Simulation summary

According to r²SCAN+rVV10, the short-circuited W(110)/Pca2_1-Hf0.5Zr0.5O2(001)/W(110) heterostructure (8 cation planes thick, ordered alloy, bcc W strained to fit the film, abrupt single-domain model, polarization counted from cubic fluorite, with 1/2 N added for each outermost cation at its top interface, polarized away from the top interface, at the interface that the polarization points toward) (remark: not checked against measurements) has an areal density of contacts from the film's Hf to the electrode's W of 15.1 per nm², a shortest length of contacts from the film's Hf to the electrode's W of 2.84 Å and a mean length of contacts from the film's Hf to the electrode's W of 3.30 Å.